At the Boltzmann equation in PET-MAD, on a structure that the potential relaxed and DFT didn't level, Ti4ZrN6 (#12) (temperature: 300) shows an average fractional linewidth Γ/ω at T = 300 K from the phonon BTE with an ML potential of 1.92 %, a κ_C/(κ_P + κ_C) at 300 K (phonon BTE, ML potential) of 5.83 %, a Γ_4ph/Γ_total of heat-carrying modes (300 K, BTE, ML potential) of 10.4 % and a phonon mean-free-path at a normalised accumulated thermal conductivity of 0.5 at 300 K (Peierls–Boltzmann equation, ML interatomic potential) of 26.3 nm.